Simulation summary

Crystal & System & Functional & Remark & Result \\
\hline
triclinic HfZrO4(101) [baddeleyite (-101)] covered by TiAl(001) & - & r2SCAN+rVV10 & - & smallest cross-interface atomic separation 2.02 angstrom; interfacial dipole shift 1.91 eV \\
Pmmn Cu3Sn(100) on P42/nmc ZrO2(100) & - & r2SCAN+rVV10 & - & smallest cross-interface atomic separation 2.14 angstrom; interfacial dipole shift 1.06 eV \\
interface of Ge0.84375Si0.15625 with Ge0.53125Si0.46875 (substrate: Ge0.84375Si0.15625(001)) & - & HSE06 with spin–orbit coupling & - & conduction band lineup (Ge0.53125Si0.46875 measured from Ge0.84375Si0.15625) -0.313 eV; valence band lineup (Ge0.84375Si0.15625 measured from Ge0.53125Si0.46875) 0.190 eV; theoretical band gap E_g of Ge0.84375Si0.15625 0.903 eV; theoretical band gap E_g of Ge0.53125Si0.46875 0.779 eV \\
Al2Sn2O7/3C-SiC interface & - & dielectric-dependent PBE0 & a learned potential made the glass; this method failed its lab check & theoretical band gap of the dielectric 4.338 eV \\
Bi2Te2S(0001) covered by HoHg(110) & - & r2SCAN+rVV10 & this method failed a lab check: work of separation & work of separation W_sep 1.22 J/m2 \\
Ru(0001) on MoO2(010) (tugarinovite structure) & - & r2SCAN+rVV10 & - & work of separation W_sep 2.31 J/m2; min(W_sep, 2γ_metal) 2.31 J/m2; contact angle 107 °; interfacial distance 1.66 angstrom \\
cubic ZrO2(111) covered by rhombohedral MoS2(0001) & - & r2SCAN+rVV10 & - & work of separation W_sep 0.35 J/m2; smallest cross-interface atomic separation 3.05 angstrom; interfacial dipole shift 0.08 eV \\
YGe/Si(001) Schottky contact & - & r2SCAN with HSE06 band edges & - & n-type SBH 0.28 eV; p-type SBH 0.84 eV \\
SrZn2P2(0001) covered by Mn5Ge3(0001) & - & r2SCAN+rVV10 & - & smallest cross-interface atomic separation 2.28 angstrom; interfacial dipole shift -1.02 eV \\
Si2N2O(110) contacted by ZrSi(001) & - & r2SCAN+rVV10 with HSE06 band edges & this method failed a lab check: a barrier's change between two metals on one substrate & n-type SBH 3.47 eV; p-type SBH 3.18 eV \\
MgSiAs2(110)/AgInS2(110) heterointerface & - & HSE06 & this method missed its lab check & valence band lineup (MgSiAs2 measured from AgInS2) 0.50 eV; conduction band lineup (MgSiAs2 measured from AgInS2) 0.79 eV \\
ScB2/α-Ga2O3(0001) Schottky contact & - & r2SCAN with HSE06 band edges & this method failed its lab check & n-type SBH 0.48 eV; p-type SBH 4.15 eV \\
Hf5Si3/ZnO(10-10) Schottky contact & - & r2SCAN & - & interface energy -0.94 J/m2 \\
Ti5Sn3/Ge(001) Schottky contact & - & r2SCAN with HSE06 band edges & this method failed its lab check & n-type SBH 0.52 eV; p-type SBH 0.13 eV \\
CuAu(101) bonded to PbF2(111) & - & r2SCAN+rVV10 & - & interfacial distance 1.98 angstrom \\
Er/Ga2AsP(001) Schottky contact & - & r2SCAN & - & interface energy -4.20 J/m2 \\
Cmcm InVO4(011) on Pnnm InS(101) & - & r2SCAN+rVV10 with HSE06 band edges & - & valence band lineup (InVO4 measured from InS) -2.81 eV; conduction band lineup (InVO4 measured from InS) -0.05 eV \\
interface of GaP0.625As0.375 with Cd0.1875Zn0.8125S (substrate: Al0.4375Ga0.5625P(110)) & - & HSE06 with spin–orbit coupling & this method failed a lab check: barrier for electrons & conduction band lineup (Cd0.1875Zn0.8125S measured from GaP0.625As0.375) -0.184 eV \\
interfacial Pt occupying the Ti site in the C54-TiSi2(311)/Si(111) contact & 1.3×10¹⁴ per cm² & HSE06 & another sort of site lies lower; the contact is strongly strained; an idealized interface; the same calculation in r2SCAN failed its lab check & energy change on moving the dopant from bulk C54-phase TiSi2 to the interface -1.49 eV \\
LaRh2 on CdSe(0001) & - & r2SCAN with HSE06 band edges & this method failed its lab check & n-type SBH -0.37 eV; p-type SBH 1.79 eV \\
Cu2ZnSiTe4(001)/BiInO3(110) heterointerface & - & r2SCAN+rVV10 with HSE06 band edges & - & valence band lineup (Cu2ZnSiTe4 measured from BiInO3) 2.57 eV \\
Rh(001) bonded to bixbyite-structured In2O3(110) & - & r2SCAN+rVV10 with HSE06 band edges & - & n-type SBH -0.07 eV \\
Si→S substitution at the NiSi2(110)/Si(110) junction interface & 1.59×10¹⁴ per cm² & r2SCAN & an idealized interface; this method failed its lab check & interstitial site energy in the bulk-like region of Si, referenced to the main interfacial site 1.26 eV; energy on the substitutional site in the interior of Si relative to the main interface site 1.32 eV; substitutional impurity energy in the fifth atomic plane of silicon, referenced to the principal interfacial site 1.26 eV; relative energy (Si site in the 3rd Si atomic layer vs. main interface site) 1.12 eV; substitutional impurity energy in the second atomic plane of silicon, referenced to the principal interface site 0.23 eV; energy with respect to the main interfacial site when replacing Si in the first atomic layer of silicon 0.00 eV \\
YIn/CdZnTe2(110) Schottky contact & - & r2SCAN & - & interface energy -0.68 J/m2 \\